First-principles data

| formula | case | theory | remark | number of s electrons gained within the atom's sphere on introducing the defect |
|---|---|---|---|---|
| amorphous In-Ga-O with In:Ga = 2:1 | In atom (with a share of the trapped electrons; neighbours O at 2.11, 2.12 and 2.15 Å; nearest metal In at 2.75 Å; 1.8 Å from the defect) at an O vacancy (charge 0; the missing O was bonded to 4 In; nearest metals In at 1.8 Å, In at 2.1 Å, In at 2.3 Å, In at 2.7 Å and Ga at 3.7 Å) | DFT-r2SCAN | a learned potential made the glass | 0.11 |
| amorphous In-Zn-O with In:Zn = 1:3 | Zn atom (with a share of the trapped electrons; neighbours O at 2.01, 2.02 and 2.04 Å; nearest metal Zn at 2.45 Å; 3.51 Å from the defect) at interstitial H (charge -1; as a hydroxyl; nearest metals Zn at 2.5 Å, Zn at 2.6 Å, Zn at 2.7 Å, Zn at 2.7 Å and Zn at 2.8 Å) | DFT-r2SCAN | a learned potential made the glass; it may ionize in a larger cell; metals trap two of the electrons, and in HSE06 such forms are almost never as stable as charge +1; includes a lasting rearrangement of the glass | 0.08 |
| amorphous Ga2O3 | Ga atom (with a share of the trapped electrons; neighbours O at 1.87, 1.88 and 1.91 Å; nearest metal Ga at 2.40 Å; 3.31 Å from the defect) at interstitial H (charge -1; as a hydroxyl; nearest metals Ga at 2.3 Å, Ga at 2.3 Å, Ga at 2.4 Å, Ga at 2.5 Å and Ga at 2.9 Å) | DFT-r2SCAN | a learned potential made the glass; metals trap two of the electrons; includes a lasting rearrangement of the glass | 0.08 |
| In-Ga-Zn oxide (amorphous, 3:2:1 metal atomic ratio) | In atom (with a share of the trapped electrons; neighbours O at 2.16, 2.18, 2.22, 2.33 and 2.50 Å; nearest metal In at 2.90 Å; 1.94 Å from the defect) at an O vacancy (charge 0; the missing O was bonded to 3 In; nearest metals In at 1.9 Å, In at 1.9 Å, In at 2.5 Å, In at 3.0 Å and Ga at 3.4 Å) | DFT-r2SCAN | a learned potential made the glass | 0.09 |
| amorphous In-Ga-O with In:Ga = 1:2 | In atom (with a share of the trapped electrons; neighbours O at 2.12, 2.21, 2.23, 2.34 and 2.41 Å; nearest metal In at 2.78 Å; 2.61 Å from the defect) at interstitial H (charge -1; as a hydroxyl; nearest metals Ga at 2.4 Å, Ga at 2.6 Å, In at 2.6 Å, Ga at 2.7 Å and In at 3.0 Å) | DFT-r2SCAN | a learned potential made the glass; metals trap two of the electrons, and in HSE06 such forms are almost never as stable as charge +1 | 0.07 |